Compound	Method	Remark	Effective work function of the metal on the dielectric [eV]
crystalline TaW/HfO2	r2SCAN meta-GGA	a learned potential made the glass; this method failed its lab check	3.893
FeHf/HfO2	r2SCAN meta-GGA	a learned potential made the glass; this method failed a lab check: effective work function on HfO₂	3.634
crystalline AlTa/ZrO2, with 7 interfacial O atoms per nm²	r2SCAN meta-GGA	a learned potential made the glass; this method failed its lab check	3.702
Ag3W on amorphous HfO2	r2SCAN meta-GGA	a learned potential made the glass; this method failed a lab check: effective work function on HfO₂	4.035